Computed values

When an O atom (bonded to 3 In and 1 Zn; 3.47 Å from the defect) at an O vacancy holding one H (charge -1; as H on metal; the missing O was bonded to 2 In and 2 Zn; nearest metals Zn at 1.8 Å, In at 2.1 Å, Zn at 2.1 Å, In at 2.4 Å and Ga at 3.3 Å) in a-InGaZnO4 model prepared by cooling at 270 K/ps is calculated with r²SCAN (remark: such values missed their lab check; a learned potential made the glass; it may ionize in a larger cell; metals trap two of the electrons, and in HSE06 such forms are almost never as stable as charge +1), the electric quadrupole coupling constant C_Q of the O-17 nucleus is 3.66 MHz and the quadrupolar asymmetry is 0.54.